Compound	Symmetry	Case	Functional	Remark	Result
H_i near the a-HfO2/a-SiO2 interface	-	on the a-SiO2 side, 4.0 Å from interface 2, bonds: 1 O at charge +1, 1 Si at charge -1, Fermi level at the valence band maximum of a-HfO2, chemical potential from H2 molecules	DFT-HSE06	one site in one model; includes a wider rearrangement of the stack; its depth differs with its charge; not checked against measurements	ΔHf (q = -1) 5.31 eV
2×1-reconstructed Si0.5Ge0.5(100) surface, one H per dimer atom, after 3.3 H per square nanometre are replaced by Cl	-	reaction H(surface) + HCl(g) → Cl(surface) + H2(g), 1.23 nm² slab cell	rev-vdW-DF2//r²SCAN+rVV10	r2SCAN+rVV10 missed its lab check on metals; one random arrangement of the alloy	mean ΔE_rxn from zero up to this coverage -0.85 eV; ΔEr averaged over the coverage interval starting at 1.6 nm⁻² and ending at this coverage -0.85 eV
Lu-substituted wurtzite Al0.75Sc0.25N (12.5% cation-site substitution)	-	cell and ions relaxed to zero stress, single Al30Sc12Lu6N48 SQS cell	DFT-PBEsol	-	static dielectric constant in the c-plane, strain-clamped 10.14; ε33^S (static) 14.81
gas-phase reaction Mo(NtBu)2H(StBu) → Mo(NtBu)2 + tBuSH	-	-	ωB97M-V//PBE0-D3(BJ)	not checked against measurements; a ground state's spin is unsure	reaction enthalpy change, ΔH_rxn (298 K) 286.6 kJ mol⁻¹; ΔG (298 K, 1 bar) 228 kJ mol⁻¹; ΔG (500 K, 1 bar) 184 kJ mol⁻¹; ΔG (700 K, 1 bar) 142 kJ mol⁻¹
La-substituted Pbca Hf0.5Zr0.5O2 (antipolar orthorhombic), La/(all cations) = 6.25%, compensating O vacancy site fraction = 1.56%	-	polar-phase (111) in-plane lattice, ε∥ = +2%, this phase in its lowest-energy epitaxial orientation, single quasirandom Hf15Zr15La2O63 supercell	DFT (LDA)	not checked against measurements	shortest axis of the pseudocubic unit cell 5.043 Å; intermediate pseudocubic lattice constant 5.090 Å; longest edge of the pseudocubic cell 5.257 Å
InGaZnO4 with an amorphous structure	-	O atom (bonded to 1 Ga and 2 Zn; 3.39 Å from the defect) at interstitial H (charge +1; as a hydroxyl; nearest metals Zn at 2.3 Å, Zn at 2.3 Å, Zn at 2.6 Å, Zn at 2.6 Å and In at 2.8 Å)	HSE06 on r²SCAN geometries	such values missed their lab check; a learned potential made the glass	C_Q (e²qQ/h) of ¹⁷O 4.50 MHz
copper	Fm-3m	aluminum diffusion via vacancies, substitutional on the Cu site, paired with V_Cu	optB86b-vdW on r²SCAN geometries	the same calculation in r2SCAN missed its lab check on differences between solutes	Ea for diffusion, equilibrium cv 1.78 eV; diffusion activation energy at constant vacancy concentration 0.64 eV
amorphous In-Ga-Zn oxide (In:Ga:Zn = 4:2:3)	-	O atom (bonded to 1 In and 3 Zn; 3.72 Å from the defect) at interstitial H (charge +1; as a hydroxyl; nearest metals Zn at 2.3 Å, Zn at 2.4 Å, Zn at 2.4 Å, In at 2.5 Å and Ga at 3.0 Å)	HSE06 on r²SCAN geometries	such values missed their lab check; a learned potential made the glass	C_Q (e²qQ/h) of ¹⁷O -3.42 MHz